Simulation summary

| crystal | space group | method | result |
|---|---|---|---|
| Sr2CoRu3Si4 | P-4m2 | DFT (r2SCAN) | average Bader volume of Sr 17.4 Å^3; average Bader volume of Co 15.1 Å^3; average Bader volume of Ru 20.7 Å^3; average Bader volume of Si 16.7 Å^3 |
| Mg2PdBi2 | Ibam | DFT (r2SCAN) | average Bader volume of Mg 7.6 Å^3; average Bader volume of Pd 24.2 Å^3; average Bader volume of Bi 40.7 Å^3 |
| C4H6HgN8S2 | P21/c | r²SCAN+rVV10 | average Bader volume of Hg 23.1 Å^3; average Bader volume of C 8.1 Å^3; average Bader volume of N 12.5 Å^3; average Bader volume of H 6.0 Å^3; average Bader volume of S 25.3 Å^3 |
| Sr6TaO8 (strontium tantalum oxide) | Fm-3m | DFT (r2SCAN) | average Bader volume of Sr 18.2 Å^3; average Bader volume of Ta 9.1 Å^3; average Bader volume of O 17.5 Å^3 |
| Co1 Cu1 Pt2 Ti2 Zn2 | P-4m2 | DFT (r2SCAN) | average Bader volume of Ti 9.3 Å^3; average Bader volume of Co 13.3 Å^3; average Bader volume of Pt 21.5 Å^3; average Bader volume of Cu 13.3 Å^3; average Bader volume of Zn 11.6 Å^3 |
| In2WO6 | P212121 | DFT (r2SCAN) | average Bader volume of In 11.7 Å^3; average Bader volume of W 8.5 Å^3; average Bader volume of O 13.2 Å^3 |
| CsDyZnS3 (cesium dysprosium zinc sulfide) | Cmcm | r²SCAN+rVV10 | average Bader volume of Cs 36.4 Å^3; average Bader volume of Dy 15.3 Å^3; average Bader volume of Zn 12.9 Å^3; average Bader volume of S 31.7 Å^3 |
| hcp Zn | P63/mmc | DFT (r2SCAN) | average Bader volume of Zn 14.3 Å^3 |
| Cu2SnS2 (copper tin sulfide) | Pm | DFT (r2SCAN) | average Bader volume of Cu 13.9 Å^3; average Bader volume of Sn 25.0 Å^3; average Bader volume of S 23.3 Å^3 |
| HfRh intermetallic | Immm | DFT (r2SCAN) | average Bader volume of Hf 13.4 Å^3; average Bader volume of Rh 21.7 Å^3 |
| Fe1 O8 P2 Sr1 Zn1 | P-1 | r²SCAN+U | average Bader volume of Sr 17.1 Å^3; average Bader volume of Zn 9.8 Å^3; average Bader volume of Fe 9.6 Å^3; average Bader volume of P 2.8 Å^3; average Bader volume of O 14.2 Å^3 |
| HgInTeI | P3m1 | r²SCAN+rVV10 | average Bader volume of Hg 32.7 Å^3; average Bader volume of In 25.3 Å^3; average Bader volume of Te 43.7 Å^3; average Bader volume of I 44.0 Å^3 |
| C9H9Br3N2O3 | P-1 | r²SCAN+rVV10 | average Bader volume of C 8.1 Å^3; average Bader volume of H 5.6 Å^3; average Bader volume of O 16.5 Å^3; average Bader volume of N 12.8 Å^3; average Bader volume of Br 35.0 Å^3 |
| C15H13ClO5 | P-1 | r²SCAN+rVV10 | average Bader volume of C 8.9 Å^3; average Bader volume of H 6.5 Å^3; average Bader volume of O 15.3 Å^3; average Bader volume of Cl 30.2 Å^3 |
| tripod kagome Gd3Mg2Sb3O14 | - | DFT (r2SCAN) | average Bader volume of Gd 14.3 Å^3; average Bader volume of Mg 5.1 Å^3; average Bader volume of Sb 8.8 Å^3; average Bader volume of O 13.7 Å^3 |
| MgZnMn4S8 (magnesium zinc manganese sulfide) | C2/m | DFT (r2SCAN) | average Bader volume of Mg 5.5 Å^3; average Bader volume of Zn 11.1 Å^3; average Bader volume of Mn 10.2 Å^3; average Bader volume of S 25.3 Å^3 |
| (NH4)2InF5 | C2/c | r²SCAN+rVV10 | average Bader volume of N 16.6 Å^3; average Bader volume of H 2.4 Å^3; average Bader volume of In 11.2 Å^3; average Bader volume of F 16.3 Å^3 |
| RbAgSrI4 (rubidium silver strontium iodide) | P21/m | r²SCAN+rVV10 | average Bader volume of Rb 30.7 Å^3; average Bader volume of Ag 23.6 Å^3; average Bader volume of Sr 21.3 Å^3; average Bader volume of I 51.5 Å^3 |
| HfTi2Ni9 | P4/mmm | DFT (r2SCAN) | average Bader volume of Hf 11.8 Å^3; average Bader volume of Ti 8.9 Å^3; average Bader volume of Ni 12.5 Å^3 |
| strontium metaniobate | P-31m | DFT (r2SCAN) | average Bader volume of Sr 17.8 Å^3; average Bader volume of Nb 8.9 Å^3; average Bader volume of O 15.7 Å^3 |
| CsBe2F5 (cesium beryllium fluoride) | P4132 | DFT (r2SCAN) | average Bader volume of Cs 37.7 Å^3; average Bader volume of Be 1.3 Å^3; average Bader volume of F 16.5 Å^3 |
| Cs2AgNiCl6 (cesium silver nickel chloride) | I4/mmm | r²SCAN+U+rVV10 | average Bader volume of Cs 33.7 Å^3; average Bader volume of Ag 16.8 Å^3; average Bader volume of Ni 10.2 Å^3; average Bader volume of Cl 26.9 Å^3 |
| GaSe2 | P-1 | r²SCAN+rVV10 | average Bader volume of Ga 14.6 Å^3; average Bader volume of Se 32.7 Å^3 |
| tetragonal thallium monoselenide | - | r²SCAN+rVV10 | average Bader volume of Tl 25.7 Å^3; average Bader volume of Se 30.9 Å^3 |